Simulation summary

## Cs2Se3S2 (P2_12_12_1)
G0W0 with spin-orbit coupling results
calculated band gap: 2.45 eV

## PbSc3N (Pm-3m)
DFT-PBEsol results
phonon-limited resistivity at 300 K along the best direction: 35.11 μΩ cm
ratio of the highest to the lowest resistivity by direction: 1.00
resistivity at 300 K of a square wire 8 nm wide: 54.5 μΩ cm

## Ni3LiO4 (Pm-3m)
DFT (r2SCAN) results
density: 6.06 g/cm³
energy above competing phases: 75 meV/atom
cohesive energy: 4.65 eV/atom
states at Fermi level: 0.28 per eV per atom

## Na2TeO4 (Imma)
hybrid DFT (HSE06) results
calculated least direct gap: 3.65 eV